DFT results

rev-vdW-DF2 predicts that atomic S on the TiN(100) surface (1.4 S atoms/nm², most stable site) has a ν_min(S) (lowest of 3 modes, fixed host) of 86 cm-1, a vibrational wavenumber of S in the frozen host (intermediate mode of three) of 91 cm-1 and a S vibrational frequency (highest of three modes, frozen lattice) of 396 cm-1.